{"compound": "orthorhombic magnesium selenite", "space_group": "Pnma", "method": "DFT-r2SCAN", "mean Bader basin volume V_Bader of Mg [Å³]": 4.8, "mean Bader basin volume V_Bader of Se [Å³]": 14.6, "mean Bader basin volume V_Bader of O [Å³]": 16.1}
{"compound": "orthorhombic Cs2Li3GaO4", "space_group": "Ibam", "method": "DFT-r2SCAN", "band gap pressure coefficient [meV/GPa]": 109, "theoretical band gap volume deformation potential [eV]": -5.49, "theoretical a_V (lowest direct gap) [eV]": -4.70, "B [GPa]": 50.6}
{"compound": "monoclinic Tl3Cr2PuTe6", "space_group": "C2/m", "method": "r2SCAN+rVV10", "atomic volume [Å³/atom]": 30.3}
{"compound": "monoclinic Ba6GeS2Cl3", "space_group": "C2/m", "method": "r2SCAN+rVV10", "atomic volume [Å³/atom]": 33.8}
{"compound": "monoclinic MgSc2F8", "space_group": "C2/m", "method": "DFT-r2SCAN", "shear modulus μ [GPa]": 47.1, "elastic modulus (E) [GPa]": 119, "Poisson ratio": 0.27, "crystallographic density D_x [g/cm^3]": 3.41, "B [GPa]": 73.1, "A_U": 2.7}
{"compound": "V2Pd4Pt3", "space_group": "C2/m", "method": "DFT-r2SCAN", "C11 [GPa]": 313, "C12 [GPa]": 169, "C13 [GPa]": 142, "C22 [GPa]": 274, "C23 [GPa]": 174, "C33 [GPa]": 320}
{"compound": "orthorhombic Sr3Fe2N4", "space_group": "Pnna", "method": "DFT-r2SCAN", "3d-projected electron count per Fe site in the occupied bands": 6.1, "occupied Fe 3d band centre relative to the VBM [eV]": -3.70, "2p-projected electron count per N site in the occupied bands": 4.6, "occupied N 2p band centre relative to the VBM [eV]": -2.96}
{"compound": "orthorhombic CsKEu2I6", "space_group": "Amm2", "method": "r2SCAN+rVV10", "occupied Eu 4f band centre relative to the VBM [eV]": -0.11, "5p-projected electron count per I site in the occupied bands": 5.4, "occupied I 5p band centre relative to the VBM [eV]": -3.72}